DFT results

r²SCAN+rVV10 run on Cmcm Pd3S(110)/I-42d AgInS2(101) finished: shortest distance across the interface = 2.29 Å, interfacial dipole = -0.43 eV
r²SCAN+rVV10 run on R-3m PdCoO2(01-12)/R-3m CuRhO2(10-11) finished: shortest distance across the interface = 1.82 Å, interfacial dipole = -0.57 eV
r²SCAN+rVV10 run on Fm-3m MnSe(100)/Fd-3m Ge(100) finished: shortest distance across the interface = 2.63 Å, interfacial dipole = -0.68 eV
r²SCAN+rVV10 run on C2/m Ta2Te3(20-1)/P21/c Ba3As14(010) finished: shortest distance across the interface = 2.75 Å, interfacial dipole = 0.45 eV
r²SCAN+rVV10 run on Pmmn CuTe(001)/I-42d ZnGeAs2(110) finished: shortest distance across the interface = 3.27 Å, interfacial dipole = -0.24 eV
r²SCAN+rVV10 run on P63/mmc Mg(10-11) on I41/amd ZrSiO4(110) finished: shortest distance across the interface = 1.96 Å, interfacial dipole = -0.16 eV
r²SCAN+rVV10 run on P-3m1 SiTe2(01-11) on Pbam PbZrO3(011) finished: shortest distance across the interface = 1.59 Å, interfacial dipole = -0.27 eV
r²SCAN+rVV10 run on Pm-3m LaSn3(100)/C2/c Y2MoO6(100) finished: shortest distance across the interface = 2.30 Å, interfacial dipole = -0.70 eV
r²SCAN+rVV10 run on I4/mmm NbPd3(101) on R-3c GaF3(01-12) finished: shortest distance across the interface = 2.14 Å, interfacial dipole = -3.62 eV
r²SCAN+rVV10 run on Fd-3m YRh2(100)/C2/c Bi2Ti4O11(100) finished: shortest distance across the interface = 2.12 Å, interfacial dipole = -0.69 eV
r²SCAN+rVV10 run on Pbcn W2C(101)/P-3m1 HfS2(0001) finished: shortest distance across the interface = 2.39 Å, interfacial dipole = -1.08 eV
r²SCAN+rVV10 run on I41md NbP(101)/F-43m BeS(110) finished: shortest distance across the interface = 2.10 Å, interfacial dipole = 0.23 eV